GGA-PBEsol run on intermetallic WTaMoNi5 (Cm, monoclinic) finished: average nearest-neighbor distance at the 12-coordinate Ni site = 2.596 Å
GGA-PBEsol run on Ba2FePbS6 (barium iron lead sulfide) (P4/mmm, tetragonal) finished: net magnetization = 0.37 μB per atom
r²SCAN+rVV10 run on RhTeBr (P3m1, trigonal) finished: c33 = 27.71 GPa, c44 = 8.64 GPa, Poisson's ratio νH in the Hill approximation = 0.289
evGW0@r²SCAN run on Ba2PH (P4/nmm), on the lattice of Ba2AsH finished: theoretical VBM–CBM gap = 1.58 eV